Simulation summary

Zr3NO (space group #148) by HISS => mean density of states in a window of roughly ±0.2 eV centred on EF 0.363 states/eV per atom
CuFeO (space group #129), sheet, 1 layer by rVV10 (remark: not the ground state) => mean density of states in a window of roughly ±0.2 eV centred on EF 0.804 states/eV per atom, spin polarization ratio near the Fermi energy -53.15 %, largest single-site spin moment (m_max) 2.902 μB
ordered SrMg0.5Zn0.5 (space group #123), (110) facet, 13.7 Å film by DFT-HSE06 => mean density of states in a window of roughly ±0.2 eV centred on EF 0.718 states/eV per atom
Sc3Se (space group I-4), (110) surface, 7.8 Å film by HISS => mean density of states in a window of roughly ±0.2 eV centred on EF 0.564 states/eV per atom
Pd2PtCo3 (space group #12), (100) facet, 16.4 Å film by DFT-r2SCAN => mean density of states in a window of roughly ±0.2 eV centred on EF 0.886 states/eV per atom, spin polarization ratio near the Fermi energy -70.39 %, largest single-site spin moment (m_max) 2.196 μB
TiB (space group Pnma), (110) surface, 6.8 Å film by MVS => mean density of states in a window of roughly ±0.2 eV centred on EF 0.566 states/eV per atom
InZnHf2, (110) film, about 8 Å thick by HISS+SOC => mean density of states in a window of roughly ±0.2 eV centred on EF 0.765 states/eV per atom
ordered Mg0.8Zn0.2Rh (space group #123), (110) facet, 8.7 Å film by DFT-PBEsol => mean density of states in a window of roughly ±0.2 eV centred on EF 0.973 states/eV per atom
Ti4CrAlC2 (space group P-6m2), (11-20) surface, 6.0 Å film by DFT-PBEsol (remark: doubtful) => mean density of states in a window of roughly ±0.2 eV centred on EF 0.783 states/eV per atom, spin polarization ratio near the Fermi energy 10.20 %, largest single-site spin moment (m_max) 1.371 μB
Si2C (space group #141), (110) facet, 6.9 Å film by DFT-PBEsol => mean density of states in a window of roughly ±0.2 eV centred on EF 0.192 states/eV per atom
MoW2Ta2S10 (space group #8), sheet, 2 layers by r2SCAN+SOC => mean density of states in a window of roughly ±0.2 eV centred on EF 0.215 states/eV per atom
TiRh3 (space group Pm-3m), (111) surface, 6.6 Å film by HSEsol => mean density of states in a window of roughly ±0.2 eV centred on EF 0.643 states/eV per atom
In2Mg6N (space group #225), (111) facet, 10.2 Å film by DFT-PBEsol => mean density of states in a window of roughly ±0.2 eV centred on EF 0.511 states/eV per atom
Cu2PuSi2 (space group #139), (100) facet, 5.9 Å film by DFT-r2SCAN (remark: not the ground state) => mean density of states in a window of roughly ±0.2 eV centred on EF 0.741 states/eV per atom, spin polarization ratio near the Fermi energy 55.22 %, largest single-site spin moment (m_max) 5.186 μB
Ni6VGe6 (space group #191), (10-11) facet, 11.3 Å film by DFT-r2SCAN => mean density of states in a window of roughly ±0.2 eV centred on EF 0.593 states/eV per atom, spin polarization ratio near the Fermi energy -30.96 %, largest single-site spin moment (m_max) 2.349 μB
Ta4NbIr5 (space group P4/mmm) by DFT-PBEsol => mean density of states in a window of roughly ±0.2 eV centred on EF 0.765 states/eV per atom, G_Hill 125.8 GPa, VRH Young's modulus 330.5 GPa, stiffness matrix element C11 499.3 GPa, stiffness matrix element C12 151.4 GPa, stiffness matrix element C13 215.4 GPa
Y3C (space group #166), (11-20) facet, 7.1 Å film by DFT-PBEsol => mean density of states in a window of roughly ±0.2 eV centred on EF 0.976 states/eV per atom
RhSrBaO3 (space group #12), (100) facet, 13.0 Å film by DFT-r2SCAN => mean density of states in a window of roughly ±0.2 eV centred on EF 0.360 states/eV per atom
RhFeSrAs2 (space group #119), (100) facet, 4.0 Å film by DFT-r2SCAN (remark: doubtful) => mean density of states in a window of roughly ±0.2 eV centred on EF 0.578 states/eV per atom, spin polarization ratio near the Fermi energy -34.04 %
Cu2Au (space group #141), (001) facet, 5.7 Å film by DFT-r2SCAN => mean density of states in a window of roughly ±0.2 eV centred on EF 0.328 states/eV per atom
NbTa8 (space group #139) by mBEEF => mean density of states in a window of roughly ±0.2 eV centred on EF 1.401 states/eV per atom
In3Yb, (111) film, about 8 Å thick by MS-B86bl (remark: doubtful) => mean density of states in a window of roughly ±0.2 eV centred on EF 0.588 states/eV per atom
AgYMg2 (space group #216), (110) facet, 7.4 Å film by r2SCAN+D3(BJ)+SOC => mean density of states in a window of roughly ±0.2 eV centred on EF 0.781 states/eV per atom
InHfSe2 (space group #160), (11-20) facet, 5.4 Å film by DFT-PBEsol => mean density of states in a window of roughly ±0.2 eV centred on EF 0.392 states/eV per atom
TaNi4Ga (space group C2/m) by DFT-PBEsol => mean density of states in a window of roughly ±0.2 eV centred on EF 0.517 states/eV per atom
Al3Pd2PtZr3 (space group #189) by r2SCAN+SOC => mean density of states in a window of roughly ±0.2 eV centred on EF 0.658 states/eV per atom
Ag2Pd (space group #139) by DFT-PBEsol => mean density of states in a window of roughly ±0.2 eV centred on EF 0.361 states/eV per atom, mean Fermi velocity ⟨vF⟩ 8.806 10⁵ m/s
Bi2AsS (space group #166), (11-20) facet, 4.0 Å film by HSE12s+SOC => mean density of states in a window of roughly ±0.2 eV centred on EF 0.425 states/eV per atom
Sn2InPd2Au, (10-10) film, about 12 Å thick (on the ordered crystal's own axes), with Bi for the outermost Sn by DFT-PBEsol => mean density of states in a window of roughly ±0.2 eV centred on EF 0.324 states/eV per atom
Ag8P (space group I4/mmm) by DFT-HSE06 => mean density of states in a window of roughly ±0.2 eV centred on EF 0.231 states/eV per atom
Y2GeSb (space group #63), (001) facet, 6.1 Å film by DFT-PBEsol => mean density of states in a window of roughly ±0.2 eV centred on EF 0.638 states/eV per atom
Ag5Cu4 (space group P-3m1), (10-10) surface, 9.6 Å film by r2SCAN+SOC => mean density of states in a window of roughly ±0.2 eV centred on EF 0.267 states/eV per atom